DFT results

We ran r2SCAN shifted to the HSE06 gap on CeBS3 in Pna21 and found that its refractive index in the long-wavelength limit is 2.25, its electronic part of the relative permittivity (ε_el) is 5.06, its n at 589 nm is 2.32, its Δn(λ → ∞) is 0.069, its Δn at 589 nm is 0.072 and its constringence is 25. When BaN3W in No. 14 is calculated with r2SCAN shifted to the HSE06 gap, the refractive index in the long-wavelength limit is 2.69, the electronic part of the relative permittivity (ε_el) is 7.25, the n at 589 nm is 3.18, the Δn(λ → ∞) is 0.469, the Δn at 589 nm is 1.179 and the energy at which direct absorption first reaches 1 per micrometre is 2.35 eV. When AcClHI in No. 160 is calculated with r2SCAN shifted to the HSE06 gap with spin–orbit coupling, the refractive index in the long-wavelength limit is 2.02, the electronic part of the relative permittivity (ε_el) is 4.10, the n at 589 nm is 2.08, the Δn(λ → ∞) is 0.050, the Δn at 589 nm is 0.058 and the constringence is 25. We ran r2SCAN+rVV10 shifted to the HSE06 gap on LiUBr2Cl4 in C2 and found that its refractive index in the long-wavelength limit is 1.94, its electronic part of the relative permittivity (ε_el) is 3.75, its n at 589 nm is 2.02, its Δn(λ → ∞) is 0.070, its Δn at 589 nm is 0.096 and its constringence is 14. When LiO4RbS in No. 14 is calculated with r2SCAN shifted to the HSE06 gap, the refractive index in the long-wavelength limit is 1.52, the electronic part of the relative permittivity (ε_el) is 2.30, the n at 589 nm is 1.53, the Δn(λ → ∞) is 0.005, the Δn at 589 nm is 0.005 and the constringence is 86. We ran r2SCAN+U shifted to the HSE06 gap on Br5FRb2U in No. 8 and found that its refractive index in the long-wavelength limit is 1.70, its electronic part of the relative permittivity (ε_el) is 2.89, its n at 589 nm is 1.73, its Δn(λ → ∞) is 0.028, its Δn at 589 nm is 0.029 and its constringence is 29. When AgBr5Cs6 in No. 12 is calculated with r2SCAN+rVV10 shifted to the HSE06 gap, the refractive index in the long-wavelength limit is 1.74, the electronic part of the relative permittivity (ε_el) is 3.04, the n at 589 nm is 1.84, the Δn(λ → ∞) is 0.001, the Δn at 589 nm is 0.002 and the constringence is 7.8. We ran r2SCAN+U shifted to the HSE06 gap on B4Ni3O10Zn in No. 1 and found that its refractive index in the long-wavelength limit is 1.78, its electronic part of the relative permittivity (ε_el) is 3.16, its n at 589 nm is 1.80, its Δn(λ → ∞) is 0.088, its Δn at 589 nm is 0.094 and its constringence is 53.